First-principles data

According to DFT-LDA, the (100) surface of VMoC (#119) (6.2 Å slab) has a work function Φ of 4.77 eV.
According to r2SCAN meta-GGA, the (0001) surface of α-Ga2O3 (#167) (9.0 Å slab) has a specific surface energy of 1.27 J m-2.
According to LDA+U, substitutional Pb on the Ag site in 3R-AgCrO2 (substituted fraction x = 1/7) (remark: not the ground state; doubtful: the moment doesn't fit the electron count, so bands are partly filled on this k-mesh) has a net spin magnetisation per cell of 20.36 μB and a largest atomic spin magnetic moment of 2.905 μB.
According to GGA-PBEsol, FeCo4Pd (#8) (remark: doubtful) has a density of states within about 0.4 eV of the Fermi energy of 1.007 states/eV per atom.
At the r2SCAN meta-GGA level, TaCo2Cu (#156) shows a density of states within about 0.2 eV of the Fermi energy of 0.711 states/eV per atom, a ⟨v_F⟩ of 3.609 10⁵ m/s, a spin polarisation of the electronic states near the Fermi level of -36.42 % and a largest atomic spin magnetic moment of 1.989 μB.
According to DFT-LDA, cubic CsCdCl3 (Pm-3m) has a polycrystalline longitudinal sound velocity of 3.958 km s⁻¹, a v_t (polycrystal) of 2.071 km s⁻¹ and a Debye temperature (elastic) of 231.0 K.
At the GGA-PBE level, the (11-20) surface of InAlPAs (#160) (4.0 Å slab) (remark: doubtful: it includes the strain energy of another functional's geometry) shows a specific surface energy of 0.48 J m-2.
According to PBEsol+U, the (010) surface of WMoO4 (#65) (14.0 Å slab) has a work function Φ of 5.23 eV.
According to DFT-LDA, Zn4Se3S (Cm) has an average volume per atom of 21.0 Å³ per atom.
At the rigid-ion Morse (force field) level, the (001) surface of SnGeO4 (#14) (10.2 Å slab) shows a specific surface energy of 1.95 J m-2.
At the GGA-PBEsol level, the (100) surface of Ge2SiC (Pmn21) (6.2 Å film) shows a density of states within about 0.2 eV of the Fermi energy of 0.213 states/eV per atom.
At the GGA-PBEsol level, Fe substituting for Rh in shandite Rh3Sn2S2 (R-3m) (16.7% Fe) (remark: doubtful) shows an a-axis length of 5.580 Å, a lattice constant c of 13.23 Å, an average bond length at the dopant site (2 nearest neighbors) of 2.168 Å and a per-atom volume change ΔV/V_0 of -2.168 %.
According to revPBE+D3(BJ), AlIn3P2O10 (#1) has a theoretical energy band gap of 2.53 eV.
At the PET-OMat-S (machine-learned potential) level, PdNi5 (#12) shows a Hill shear modulus of 83.44 GPa and an isotropic Young's modulus in the Voigt–Reuss–Hill (VRH) scheme of 219.0 GPa.
At the r2SCAN meta-GGA level, the (010) surface of In3AlGaN2As3 (#8) (5.8 Å slab) (remark: doubtful: it includes the strain energy of another functional's geometry) shows a specific surface energy of 0.66 J m-2.
At the r2SCAN+SOC level, a neutral Ga vacancy (5-fold site) in LaCuGa3 (I4mm) (25-atom cell, from the pure elements) (remark: doubtful: it includes the strain energy of another functional's geometry) shows an energy of formation of 1.87 eV.